First-principles data

| compound | symmetry | system | theory | remark | ionization energy [eV] |
|---|---|---|---|---|---|
| CdGa2HfO6 (cadmium gallium hafnium oxide) | P-3m1, trigonal | (11-20) facet, 5.1 Å film | r2SCAN+D3(BJ)-ATM | - | 6.02 |
| ordered Hg0.4Zn0.6S0.4Te0.6 | Imm2, orthorhombic | (010) facet, 8.5 Å film | hybrid DFT (HSE06) | - | 5.21 |
| SrPtO3 (strontium platinum oxide) | R-3, rhombohedral | (11-20) facet, 8.3 Å film | hybrid DFT (HSE06) | - | 5.54 |
| In5As4Sb | Imm2 | (100) surface, 6.6 Å film | hybrid DFT (HSE06) | - | 5.21 |
| ordered Ga0.4Al0.6N | I4/mmm, tetragonal | (110) facet, 8.2 Å film | DFT (PBEsol) | - | 4.63 |
| Cu2ZrF8 | I422 | (101) surface, 9.4 Å film | DFT (r2SCAN) | - | 8.53 |
| Mn2ZrWO8 (manganese zirconium tungsten oxide) | Cmmm, orthorhombic | (010) facet, 10.5 Å film | DFT (r2SCAN) | not the ground state | 6.24 |
| ScSeS | C2/m, monoclinic | (001) facet, 10.1 Å film | DFT (PBEsol) | - | 5.13 |
| ZrSHBr | - | neutral bromine vacancy in a sheet, 48-atom cell | DFT (r2SCAN) | doubtful | 6.25 |
| SrCaGe (strontium calcium germanide) | F-43m, cubic | (110) facet, 7.8 Å film | DFT (r2SCAN) | - | 3.18 |
| ordered Sn0.5Ge0.5S0.75Se1.25 | Pm, monoclinic | two-dimensional crystal, 2 layers | PBEsol+D3(BJ) | doubtful | 6.07 |
| Ca2Hf3O8 | C2/m | (100) surface, 15.7 Å film | DFT-LDA | - | 4.50 |
| BaTaRhO6 (barium tantalum rhodium oxide) | P312, trigonal | (11-20) facet, 10.5 Å film | DFT (PBEsol) | doubtful | 5.87 |
| LaBaNO | Pca2_1, orthorhombic | (100) facet, 7.4 Å film | hybrid DFT (HSE06) | - | 2.45 |
| CaTiF6 (calcium titanium fluoride) | - | thin film exposing the (001) face, about 8 Å thick | DFT-LDA | - | 9.85 |
| Bi2Si2O7 | C2/m, monoclinic | (110) facet, 11.1 Å film | DFT (PBEsol) | - | 6.30 |
| Li4ZnN2 | R-3m | (11-20) surface, 5.4 Å film | HSEsol | - | 4.43 |
| BaMgSi (barium magnesium silicide) | Pnma, orthorhombic | (010) facet, 9.5 Å film | hybrid DFT (HSE06) | - | 3.01 |
| SrMg2CrN4 (strontium magnesium chromium nitride) | Pmn2_1, orthorhombic | (010) facet, 11.2 Å film | MS-PBEl | - | 3.90 |
| In4GaAs2Sb3 | Imm2 | (100) surface, 8.9 Å film | hybrid DFT (HSE06) | - | 4.96 |
| AsO2 | - | bromine-on-oxygen substitution (site 1 of 3) in a sheet, 1 in 16 | DFT (r2SCAN) | doubtful | 6.79 |
| SrInAlTe4 (strontium indium aluminum telluride) | - | thin film exposing the (100) face, about 12 Å thick (on the ordered crystal's own axes) | DFT (PBEsol) | - | 5.47 |
| KBS2 | R-3c, rhombohedral | (11-20) facet, 7.8 Å film | PBEsol+D3(BJ) | - | 3.70 |
| Cd2HgTe3 (cadmium mercury telluride) | - | thin film exposing the (100) face, about 14 Å thick ({11-20} on the underlying hexagonal axes), with Se for the outermost Te | HISS | - | 6.07 |